DFT results

formula  space group  method  calculated bandgap energy [eV]
TiTaAl6  No. 123  MS-PBEl  0.00